DFT results

- I-42d CuInTe2(001) on F-43m AlSb(100), fit 2: r2SCAN+rVV10 work of separation W_sep 1.60 J/m²
- cesium uranium sulfide (CsUS2) (space group P63/mmc, no. 194): r2SCAN+rVV10 volume 29.9 Å³/atom
- Ge4SiS6 (space group Cc, no. 9): r2SCAN+rVV10 and r2SCAN effective mass of the electron polaron 1.4 m_e
- FeIrAl2 (space group Fm-3m): r2SCAN Néel point 320 K, magnetic transition temperature from mean-field theory (MFT) 396 K, Curie–Weiss temperature 20 K, maximum spin-wave velocity 97 km s⁻¹
- stannite Cu2CdSnS4 (space group I-42m), N on S's site: DD-RSH-CAM (0/-) defect level above the top of the valence band 1.30 eV, (0/-) defect level below the bottom of the conduction band 0.38 eV
- calcium hafnium zirconium nitride (Ca3HfZr2N6) (space group C2/m, no. 12), hafnium-on-zirconium antisite defect (HfZr), at the defect's most favorable μ limit: r2SCAN with HSE06 band edges E_form (EF at midgap) 0.00 eV
- lutetium nickel boride (Lu2Ni3B6) (space group Cmmm, no. 65): r2SCAN + spin-orbit coupling magnetic anisotropy constant K 0.073 MJ/m³, magnetic anisotropy ΔE 0.051 meV per magnetic atom
- zinc tantalum oxide (Zn3Ta2O8) (space group C2/c, no. 15), p-type transport: r2SCAN + spin-orbit coupling (remark: The holes are so heavy that they may hop rather than move in bands, which the calculation assumes) maximum S²σ/τ at 600 K 20 ×10¹⁰ W/(m K² s), maximum S²σ/τ at 900 K 21 ×10¹⁰ W/(m K² s)
- calcium aluminum tin oxide (Ca2Al2Sn2O9) (space group Pbcn, no. 60), aluminum-on-tin antisite defect (AlSn), at the defect's most favorable μ limit: r2SCAN with HSE06 band edges E_form (EF at midgap) 1.15 eV
- praseodymium iridium germanide (PrIrGe) (space group Pnma, no. 62), Mössbauer hyperfine parameters of 193Ir: r2SCAN isomer shift (IS) at the Ir site relative to Ir metal -0.04 mm/s, quadrupole splitting (QS) at the Ir site -2.19 mm/s, electric field gradient Vzz at Ir -13.2 ×10²¹ V/m², EFG asymmetry parameter η at the Ir site 0.70
- Y-Pd-Au compound YPd3Au3 (space group R-3, no. 148), Mössbauer hyperfine parameters of 197Au: r2SCAN quadrupole splitting (QS) at the Au site 1.36 mm/s, electric field gradient Vzz at Au 12.3 ×10²¹ V/m², EFG asymmetry parameter η at the Au site 0.48
- lanthanum rhodium iridium arsenide (La2Rh3IrAs4) (space group P-4m2, no. 115): r2SCAN Ir NQCC (absolute value) 314 MHz, position of the highest-frequency peak in the iridium NQR spectrum 157 MHz
- ordered MgTe0.8Se0.2 (space group P3m1, no. 156), CB electrons: HSE06 + spin-orbit coupling maximum S²σ/τ at room temperature 1.6 ×10¹⁰ W/(m K² s), maximum S²σ/τ at 600 K 3.0 ×10¹⁰ W/(m K² s), maximum S²σ/τ at 900 K 4.4 ×10¹⁰ W/(m K² s)
- tetragonal BaTiO3 (space group P4mm), interstitial Ba: r2SCAN with HSE06 band edges (remark: By its imaginary polar vibration the perfect crystal would distort at 0 K, and these numbers are for the undistorted form) (2+/+) defect level above the top of the valence band 3.31 eV, (+/0) defect level above the top of the valence band 3.31 eV
- ScIrAu2 (space group P4/mmm), 193Ir Mössbauer spectrum: r2SCAN quadrupole splitting (QS) at the Ir site -1.84 mm/s, electric field gradient Vzz at Ir -11.9 ×10²¹ V/m², EFG asymmetry parameter η at the Ir site 0.00
- SnxRh1−xS (x = 0.938) (space group Pnma, no. 62), statistically disordered mixed crystal: r2SCAN+rVV10 (remark: The cell didn't keep the structure that is given, since its layers have bonded to each other (one Rh-S contact between them has closed from 3.23 to 2.38 Å), so its values are those of a distorted form) mixing energy 39.2 meV/atom, ΔH_mix/[x(1 − x)] 1.337 eV per shared site, net magnetic spin moment μ_spin 0.03 μ_B/atom, volumetric mass density 5.22 g cm⁻³, (V − V_Vegard)/V_Vegard -0.6 %
- CaAu4Ge (space group Pmma): r2SCAN EFG asymmetry parameter η at the Ge site 0.01
- GeSb2Te4 (0001) (R-3m)/Ta2O5 (100) (C2/c) stack: r2SCAN+rVV10 with HSE06 band edges (remark: this method missed its lab check) CBO (GeSb2Te4 relative to Ta2O5) -0.25 eV
- NaBeSb (space group P63/mmc): HSE06 + spin-orbit coupling undoped thermopower at 600 K with ∇T along a 427 uV/K
- ZnGa2O4 (100) (Fd-3m)/CdSnAs2 (100) (I-42d): r2SCAN+rVV10 ideal work of separation 0.83 J/m²
- Ag2ZnSnTeS3 (space group Cm, no. 8): r2SCAN+rVV10 one-dimensional r.m.s. amplitude of vibration of silver atoms at 298 K 0.183 angstrom, one-dimensional r.m.s. amplitude of vibration of zinc atoms at 298 K 0.132 angstrom, one-dimensional r.m.s. amplitude of vibration of tin atoms at 298 K 0.113 angstrom, one-dimensional r.m.s. amplitude of vibration of tellurium atoms at 298 K 0.128 angstrom, one-dimensional r.m.s. amplitude of vibration of sulfur atoms at 298 K 0.128 angstrom
- Cu2ZnSnSe3S (space group P1, no. 1): r2SCAN root-mean-square displacement of tin atoms along a at 298 K 0.097 angstrom, rms displacement of Sn along the b axis at 298 K 0.097 angstrom, root mean square atomic displacement (Sn, ∥ c, 298 K) 0.096 angstrom, root-mean-square displacement of selenium atoms along a at 298 K 0.098 angstrom, rms displacement of Se along the b axis at 298 K 0.100 angstrom, root mean square atomic displacement (Se, ∥ c, 298 K) 0.101 angstrom
- Al2MgO4 glass, silver interstitial defect (Ag_i): HSE06 (remark: this method missed its lab check; a learned potential made the glass; only 2 of 6 sites gave a value) spread (1σ) across sites of the vertical defect level above Ev for charge +3 to +2 0.43 eV
- W-Pd-Ga compound WPd6Ga (space group P4/mmm, no. 123): r2SCAN spin-wave stiffness 364 meV Å², micromagnetic exchange constant 0.85 pJ/m